CoW2Cl10 [Cc] by r²SCAN+U+rVV10 and HSE06 -> highest LO frequency of the IR-active modes 387 cm-1